Computed values

r²SCAN+rVV10 run on amorphous Si3N4 with 4.3 NH2 and 4.3 NH per nm², carrying the product of N-H* + CoCp2 → N-Co(C5H5)* + CpH, reaction Co(C5H5)* + H2 → CoH* + CpH, supercell area of 1.16 nm² (remark: its edge-sharing tetrahedra may be unusually reactive; one patch of a glass that a learned potential made; the precursor's own reaction is doubtful; the reference surface relaxed to a lower form; the slab has a lower form) finished: length of the new Co-H bond in the product = 1.50 Å
r²SCAN+rVV10 run on amorphous SiO2 with 4.1 OH per nm², carrying the product of O-H* + CoCp(CO)2 → O-Co(CO)2* + CpH, reaction Co(CO)2* + H2 → Co(CO)(H2)* + CO, 1.45 nm² cell (remark: one patch of a glass that a learned potential made; the precursor's own reaction is doubtful; the slab has a lower form) finished: length of the new Co-H bond in the product = 1.49 Å